Calculations on L12 Cu3Ag (Pm-3m) (+1% biaxial strain in the (001) plane) with AM05 yield a calculated VBM–CBM gap of 0.0 eV.
With PBEsol, we obtain for Al6MoTi (P4/mmm, No. 123) (-1.2% biaxial strain in the (001) plane) an average volume per atom of 15 Å³/atom.
With PBE, we obtain for ordered AlP0.5As0.5 (R3m, No. 160) (-1.5% uniaxial strain along [0001]) a me* of 0.33 m_e.
With PBEsol, we obtain for ordered Ba0.5Sr0.5Al4 (Cmmm, No. 65) (remark: without LO-TO splitting) a highest optical phonon frequency at Γ of 372 1/cm.